DFT results

Crystal  Symmetry  Case  Method  Ionization potential [eV]
(001) Zn2ZrF8 surface  C2/m, #12  8.5 Å film  DFT-PBEsol  8.24